DFT results

As_Te (site 4 of 4) in HfSnS2Te2 (space group P3m1, trigonal) (1 out of 12) was studied in HISS, where its density of states within about 0.4 eV of the Fermi level equals 0.168 states/eV per atom.

Cu_Ca in calcium stannate (space group R-3, rhombohedral) (1 out of 8) was studied in rev-vdW-DF2+U, where its net spin moment of the cell equals 0.998 μB and its largest spin moment on one atom equals 0.515 μB.

The (001) surface of HfZrCu3 (space group Cmcm) (8.4 Å film) was studied in r²SCAN, where its density of states within about 0.2 eV of the Fermi level equals 0.861 states/eV per atom.

Sc substituting for Ti in TiMoMn4 (space group F-43m) (1 in 4) was studied in r²SCAN, where its substitution energy equals 0.71 eV.

V_Te^0 in CrNi3Te4 (space group P-43m, cubic) (periodic cell with 32 atoms) was studied in BLYP (remark: doubtful), where its net spin moment of the cell equals 0.026 μB.

Within GGA-PBEsol, a (010) slab of MnNi5 (space group Cmmm, orthorhombic) (t_film = 5.2 Å) is found to have a surface energy of 2.62 J/m².

Mg2ZrAgAuGa2 (space group P2/m, monoclinic) was studied in GGA-PBEsol, where its energy of formation equals -0.40 eV per atom.

Within rMS-RPBEl, Cd substituting for Ga in UGa3 (space group Pm-3m) (1 in 24) (remark: doubtful: it includes the strain energy of another functional's geometry) is found to have a substitution energy of 1.08 eV.

V_In^0 in RhPd2In4 (space group I4/mmm, tetragonal) (28-atom cell, μ_i = μ_i(pure element)) was studied in GGA-PBEsol, where its defect formation energy equals 1.30 eV.

Within r2SCAN+rVV10, Hg substituting for Ag in AgNCO (space group P21/m) (1 in 8) is found to have a substitution energy of 1.08 eV.

V_Ni^0 (5-fold site) in Ni2HfGe2 (space group P4/nmm, tetragonal) (periodic cell with 40 atoms) was studied in TM, where its density of states within about 0.4 eV of the Fermi level equals 0.514 states/eV per atom.

V8Ni (space group I4/mmm, tetragonal) was studied in MACE-MPA-0 (machine-learned potential), where its bulk modulus equals 193 GPa.